First-principles data

Q: What does WC give for Hf3Ti2In (Cmmm) (at a pressure of 1.5 GPa)?
A: The average DOS within approximately ±0.2 eV of the Fermi level is 1.236 states/eV per atom.

Task: estimate the r2SCAN result for Ag3In2Ge (P6/mmm).
Answer: average DOS within approximately ±0.2 eV of the Fermi level 0.434 states/eV per atom

Task: estimate the HSE06 result for WPt2Ni (Pmmm).
Answer: average DOS within approximately ±0.2 eV of the Fermi level 0.508 states/eV per atom, mean Fermi speed 6.168 10⁵ m/s, Hill-averaged shear modulus GH 138.4 GPa, aggregate Young's modulus Y (VRH) 359.2 GPa, ν (Hill average) 0.298 and vL (polycrystal) 5.061 km/s

Q: What does PBEsol give for NiZnGe (Pmmm)?
A: The average DOS within approximately ±0.2 eV of the Fermi level is 0.463 states/eV per atom, the mean Fermi speed is 6.714 10⁵ m/s, the Hill-averaged shear modulus GH is 46.13 GPa, the aggregate Young's modulus Y (VRH) is 122.5 GPa, the ν (Hill average) is 0.327 and the vL (polycrystal) is 4.920 km/s.

Task: estimate the vdW-DF3-opt2 result for hcp gold (P63/mmc).
Answer: average DOS within approximately ±0.2 eV of the Fermi level 0.295 states/eV per atom and mean Fermi speed 13.16 10⁵ m/s

Task: estimate the PBEsol result for YNi2Ga4 (I4/mmm).
Answer: average DOS within approximately ±0.2 eV of the Fermi level 0.529 states/eV per atom, Hill-averaged shear modulus GH 36.74 GPa, aggregate Young's modulus Y (VRH) 99.63 GPa, second-order elastic constant C11 178.2 GPa, second-order elastic constant C12 106.4 GPa and second-order elastic constant C13 67.87 GPa

Task: estimate the PBEsol result for La2PdCuGe2 (P-6m2) (at a pressure of 3 GPa).
Answer: average DOS within approximately ±0.2 eV of the Fermi level 0.706 states/eV per atom

Q: What does optB86b-vdW give for V2CSn (R-3m)?
A: The average DOS within approximately ±0.2 eV of the Fermi level is 1.019 states/eV per atom and the mean Fermi speed is 3.002 10⁵ m/s.